Simulation summary

Pt2 Sn5, (10-11) film, about 8 Å thick
functional: SG4
D(E) averaged from about 0.2 eV below to about 0.2 eV above EF: 0.450 states/eV per atom

Ti3Ta2NbRu6 in Fmm2, V substituting for Ti (site 3 of 3), 1 in 6
functional: HSE
remark: doubtful: it includes the strain energy of another functional's geometry
ΔE_sub: 0.66 eV

NaMgIrH6 in F-43m, Mn substituting for Ir, 1 in 4
functional: HSE
computed E_gap (HOMO-LUMO): 2.886 eV
total magnetization of the cell: 2 μB
highest spin magnetic moment among all atomic sites: 2.082 μB

Ag2 Ge1 Hg1 S4 in I-42m, no. 121
functional: HSE
computed largest gap near EF: 1.234 eV
computed E_gap (HOMO-LUMO): 1.234 eV

hexagonal TaSi2, Na-for-Si substitution, 16.7% Na
functional: r²SCAN
D(E) averaged from about 0.4 eV below to about 0.4 eV above EF: 0.431 states/eV per atom

Cu1 O8 P2 Zn2 in P-1, no. 2
functional: GGA-PBEsol
mh* (harmonic average over directions): 2.788 m_e
Voigt–Reuss–Hill shear modulus: 42.46 GPa
E_VRH: 110.2 GPa
highest spin magnetic moment among all atomic sites: 0.624 μB
Poisson's ratio (Voigt–Reuss–Hill average): 0.298
vL (polycrystal): 5.777 km s⁻¹

Nb5Mo4Al in P4/mmm, neutral H interstitial, 40-atom cell
functional: r²SCAN
maximum atomic displacement in the host lattice: 0.069 Å

ordered RuGe0.5Si0.5 in Fm-3m, no. 225
functional: PET-OMat-S (machine-learned potential)
lowest ω_opt(Γ) (< 0 if imaginary): 183.0 1/cm

Mg2CdZnTe4 in R3m, (11-20) surface, 9.0 Å film
functional: HISS
computed minimum vertical band gap: 3.151 eV

Si2CSn in Fmm2, (100) surface, 16.5 Å film
functional: r²SCAN
electron affinity χ: 4.08 eV

Mg2 O4 Si1 in Cmc2_1, no. 36, Ru-for-Si substitution, 1 in 6
functional: WC
remark: doubtful: differences from other cells or methods may come from unequal k-meshes, smearings or other settings
highest spin magnetic moment among all atomic sites: 1.315 μB

Ag1 Mg1 Sr1 Zn1 in R3m, no. 160, neutral antisite Ag on the Mg sublattice, 32-atom cell
functional: r²SCAN
D(E) averaged from about 0.4 eV below to about 0.4 eV above EF: 0.520 states/eV per atom

Cr1 Hf3 N4 Ti1 in Cm, no. 8
functional: HSE03
computed band gap Eg: 0.00 eV

Cd5 S1 Se1 Te3(11-20) slab in R3m, no. 160, 8.9 Å film
functional: SCAN+rVV10
remark: doubtful: it includes the strain energy of another functional's geometry
E_surf: 0.33 J m⁻²

Ti2Ru3RhAl2 in Pmm2, neutral Rh vacancy, 32-atom cell
functional: r2SCAN+rVV10
D(E) averaged from about 0.4 eV below to about 0.4 eV above EF: 0.332 states/eV per atom

Au1 Pt1 Sn4 in P4/mmm, no. 123
functional: GGA-PBEsol
remark: without LO-TO splitting
highest optical phonon frequency at Γ: 159 1/cm

Al4 As4 In1 P1 in Cm, no. 8
functional: GGA-PBEsol
mh* (harmonic average over directions): 0.242 m_e
Voigt–Reuss–Hill shear modulus: 37.67 GPa
E_VRH: 96.09 GPa
Poisson's ratio (Voigt–Reuss–Hill average): 0.275
empirically estimated Vickers hardness: 5.689 GPa

W2C3 in Imm2
functional: r²SCAN
computed band gap Eg: 0.00 eV

Au1 Hf1 Hg1 Li3 in P3m1, no. 156
functional: r²SCAN
remark: doubtful: the cell and its end members may not have kept one structure
energy relative to the composition-weighted average of HfAu4Hg and HfLi4Hg in their C2/m forms: -264.2 meV/atom

Cu2 Fe1 Pt1(100) slab in I-4m2, no. 119, 3.7 Å film
functional: r²SCAN
D(E) averaged from about 0.2 eV below to about 0.2 eV above EF: 0.616 states/eV per atom
highest spin magnetic moment among all atomic sites: 3.445 μB

Cl2 F1 H1 Sr2 in P-4m2, no. 115, neutral Cl vacancy, 24-atom cell
functional: GGA-PBEsol
total magnetization of the cell: 1 μB
highest spin magnetic moment among all atomic sites: 0.019 μB

Al5 As3 In1 P3 in P3m1, no. 156, neutral antisite P on the As sublattice (site 1 of 3), 36-atom cell, from the pure elements
functional: HSE
remark: doubtful: it includes the strain energy of another functional's geometry
formation energy: -0.15 eV

Al2 In6 N5 P3 in Cm, no. 8, neutral native N interstitial, 32-atom cell
functional: TASK
D(E) averaged from about 0.4 eV below to about 0.4 eV above EF: 0.097 states/eV per atom

Ag1 Ca1 S3 Y1(100) slab in P2_1/m, no. 11, 21.9 Å film
functional: LDA
remark: doubtful: it includes the strain energy of another functional's geometry
E_surf: 1.00 J m⁻²

Ag1 Ba1 Ge2 Mg1 in I-4m2, no. 119
functional: GGA-PBEsol
elastic stiffness coefficient c33: 93.67 GPa
elastic stiffness coefficient c44: 50.04 GPa
Poisson's ratio (Voigt–Reuss–Hill average): 0.222
vL (polycrystal): 4.263 km s⁻¹
aggregate shear-wave velocity VS: 2.548 km s⁻¹
Debye characteristic temperature from elastic data: 295.8 K

Pt1 S8 Sn2 V1 in Cm, no. 8
functional: r2SCAN+D3(BJ)
average layer spacing d_avg: 5.808 Å

C1 Ge3(11-20) slab in R-3m, no. 166, 5.4 Å film
functional: HSE
remark: doubtful: it includes the strain energy of another functional's geometry
E_surf: 0.57 J m⁻²

Ga1 Ir2 Si1 Y1(100) slab in P4/nmm, no. 129, 10.2 Å film
functional: r2SCAN+SOC
work function: 4.21 eV

ZrRu2Sn in Fm-3m, neutral Ru-on-Sn antisite, 32-atom cell, from the pure elements
functional: GGA-PBEsol
formation energy: 3.29 eV

Ti3Ru8Al5 in I4mm, neutral Ru vacancy (site 4 of 4), 32-atom cell
functional: optPBE-vdW
D(E) averaged from about 0.4 eV below to about 0.4 eV above EF: 0.621 states/eV per atom

MgMnSn4 in Fmmm, Cu substituting for Mn, 1 in 4
functional: PBEsol+DMFT
largest local d moment surviving at long times in the paramagnet: 0.998 μB
largest unscreened (instantaneous) d-shell local moment: 2.302 μB

Ag1 Co2 Cu1 in I4/mmm, no. 139, neutral Co vacancy, 36-atom cell, from the pure elements
functional: r²SCAN
formation energy: 1.12 eV